| compound | case | functional | remark | result |
|---|---|---|---|---|
| amorphous gallium-zinc oxide (5:1 Ga:Zn) | O atom (bonded to 2 Ga and 1 Zn; 3.71 Å from the defect) at an O vacancy (charge 0; the missing O was bonded to 3 Ga; nearest metals Ga at 1.5 Å, Ga at 1.6 Å, Ga at 2.2 Å, Ga at 3.1 Å and Zn at 3.5 Å) | DFT-r2SCAN | such values missed their lab check; a learned potential made the glass; the sign means little, as η is near 1 | ¹⁷O quadrupole coupling constant (C_Q) 5.21 MHz; ηQ 0.98 |
| amorphous In-Zn oxide (In:Zn = 1:1) | O atom (bonded to 1 In and 3 Zn; 2.81 Å from the defect) at an O vacancy with one H 4.1 Å away (charge -1; as H on metal; the missing O was bonded to 2 In and 2 Zn; the metals nearest to the vacant site are Zn at 1.6 Å, In at 1.8 Å, In at 2.5 Å, In at 3.1 Å and Zn at 3.3 Å) | LAK on r2SCAN geometries | such values missed their lab check; a learned potential made the glass; metals trap two of the electrons, and in HSE06 such forms are almost never as stable as charge +1 | ¹⁷O quadrupole coupling constant (C_Q) 1.87 MHz |
| amorphous HfO2 with 6.7 OH per nm² | Cl atom (bonded to W; accepting an H bond from O; one of 5 alike) of intact adsorbed WCl6, coverage 0.84 per nm² | r2SCAN ΔSCF on r2SCAN+rVV10 geometries | not checked against measurements; one small patch, and a learned potential made the glass; at best metastable, as a reacted form is lower; a bond of the surface opens | Cl 2p3/2 binding energy minus that of Cl bonded to W in gaseous WCl₆ -3.04 eV; initial-state component of the Cl 2p3/2 binding energy shift with respect to Cl bound to W in gaseous WCl₆ -2.32 eV; final-state contribution to the Cl 2p3/2 core-level shift relative to Cl bonded to W in gas-phase WCl₆ -0.72 eV |
| a 4-atom Mg cluster on Pt(111) | lowest flat-lying form | r2SCAN+rVV10 | the program warned about an electronic state | closest Mg···Mg contact within the cluster 3.17 Å; d_min to surface Pt 2.51 Å; total Bader charge of the cluster 5.14 e; total Hirshfeld spin moment of the cluster 0.0 Bohr magnetons; cluster adhesion energy referenced to the unrelaxed gas-phase cluster in its supported shape (positive means bound) 12.41 eV |